Simulation summary

| compound | case | functional | remark | harmonic band position averaged over modes with intensities as weights [cm⁻¹] |
|---|---|---|---|---|
| α-cristobalite SiO2(101) with a single-silanol density of 4.9 nm⁻² | band of the rock of CH3 bonded to C (mixed with the C-C stretch of CH3 bonded to C; the 3rd highest in wavenumber of 3 such; 2 modes per cell) at the reacting site after the step O-SiMe3* + AlMe2(OiPr) → O-AlMe(OiPr)* + SiMe4 (earlier: SiMe3(NMe2) binds at O-H and loses NMe2 as HNMe2), slab model with a cell area of 1.6 nm² | rev-vdW-DF2 | such values missed their lab check in r2SCAN+rVV10; the product may have lower forms | 904 |